DFT results

| crystal | symmetry | system | theory | remark | theoretical energy gap [eV] | experiment |
|---|---|---|---|---|---|---|
| ordered W0.5Mo0.5S2 | - | 2D slab | HSEsol | - | 2.41 | - |
| ordered Ge0.3Si0.7 | Cm | +1% equibiaxial strain in (100) | GFN1-xTB (tight binding) | - | 0.35 | Ge0.3Si0.7 (alloy, amorphous): optical gap = 1.5 eV (film, hydrogenated (a-Si1-xGex:H)) |
| CaC2-type BaO2 | - | - | HSE06@PBE | - | 3.89 | - |
| RbAgCl2 | P-3m1 | - | HSE03 | - | 3.79 | - |
| ordered RuGe0.75Sn0.25 | R3 | - | HSE06 | doubtful: the step to a band edge, which was taken from another method's bands, may not hold here | 0.39 | - |
| FeTeSe | Pmn2_1 | - | GGA-PBEsol | - | 0.19 | - |
| tetragonal perovskite PbTiO3 | - | +1.2% equibiaxial strain in (100) | GGA-PBE | - | 2.00 | - |
| ordered PbZr0.5Ti0.5O3 | P4mm | - | PBE0 | - | 4.50 | - |